DFT results

1. BaSr2FeO5 (Immm, no. 71), (013) facet, outermost layer FeO, subsurface O: r2SCAN meta-GGA electron work function 4.01 eV
2. MoMnAs2 (Pmn21, no. 31), (001) facet, outermost layer As, subsurface Mo: r2SCAN meta-GGA electron work function 4.79 eV
3. BaTaSe3 (P63/mmc, no. 194), (10-10) facet, outermost layer Se, subsurface Ba: r²SCAN+rVV10 electron work function 3.23 eV
4. La5Si4 (P41212, no. 92), (110) facet, outermost layer 2 Si, subsurface 2 La: r2SCAN meta-GGA electron work function 2.69 eV